Simulation summary

- trigonal Ba3Nb2O9Sr (space group P-3m1, trigonal), +3% uniaxial deformation along [11-20], cell otherwise fixed: HSE calculated bandgap energy 4.33 eV
- tetragonal NiPdTi4 (space group P4/mmm, tetragonal): HSE cell volume per atom 15.1 A^3/atom
- rhombohedral CoCuRu2 (space group R-3m, rhombohedral): HSE calculated bandgap energy 0.00 eV
- trigonal HfPtSe6Ti (space group P312, trigonal): r2SCAN+rVV10 calculated bandgap energy 0.51 eV
- rhombohedral CsIrO2 (space group R-3m, rhombohedral): GGA-PBEsol elastic modulus C33 185.4 GPa, elastic modulus C44 48.91 GPa, ν (Hill average) 0.246, speed of sound (longitudinal, polycrystalline) 4.827 km s⁻¹, transverse sound velocity vt of the polycrystalline aggregate 2.802 km s⁻¹, Debye characteristic temperature from elastic data 378.9 K
- ZrRhSb (space group F-43m): HSE calculated bandgap energy 1.56 eV
- Mg2SSe (space group P-4m2): PBEsol on HSE06 bands+SOC (remark: doubtful) direction-averaged μe at 300 K 238.8 cm²/Vs, 300 K electron mobility parallel to the basal plane 236.2 cm²/Vs, μn (∥ c, T = 300 K) 244.0 cm²/Vs, direction-averaged hole drift mobility at 300 K 14.39 cm²/Vs, hole mobility perpendicular to the c axis at 300 K 16.99 cm²/Vs, c-axis hole mobility at 300 K 9.198 cm²/Vs
- rhombohedral AuLaO2 (space group R-3m, rhombohedral): GGA-PBEsol cell volume per atom 18.9 A^3/atom